Computed values

Crystal, Space group, System, Theory, Result
Ga3N2As, Imm2, under +2.25% shear between [100] and [010], SevenNet-0 (machine-learned potential), strain energy 0.509 meV/atom; shearing stress (τ) 0.463 GPa
ordered AgTa0.5Nb0.5O3, R3, "(0001) biaxial strain, ε = +3%", MACE-MPA-0 (machine-learned potential), strain energy 14.26 meV/atom; avg. in-plane stress (+ = tension) 5.555 GPa
Ga2AlAs3, P-4m2, "(110) biaxial strain, ε = +1.5%", PET-MAD-S 1.6 (machine-learned potential), strain energy 3.339 meV/atom; avg. in-plane stress (+ = tension) 1.528 GPa
Hf3ZrCN3, Pmm2, "(001) biaxial strain, ε = -2%", PET-MAD-S 1.6 (machine-learned potential), strain energy 14.51 meV/atom; avg. in-plane stress (+ = tension) -10.02 GPa
lithium metatantalate, R-3c, uniaxial strain ε = -0.75% along [1-100], GGA-PBEsol, strain energy 0.439 meV/atom; axial stress under uniaxial loading (tensile positive) -1.817 GPa
ordered Hf0.25Ti0.75Si2, Amm2, "(100) plane strained biaxially by -3%, remaining dimensions unchanged", PET-OMat-S (machine-learned potential), strain energy 25.72 meV/atom; avg. in-plane stress (+ = tension) -9.847 GPa
α-elemental boron, -, "+3% uniaxial deformation along [1-100], cell otherwise fixed", PET-MAD-S 1.6 (machine-learned potential), strain energy 8.167 meV/atom; axial stress under uniaxial loading (tensile positive) 11.69 GPa
magnesium metagermanate, R32, "(11-20) biaxial strain, ε = -0.8%", rigid-ion Morse (force field), strain energy 1.529 meV/atom; avg. in-plane stress (+ = tension) -3.159 GPa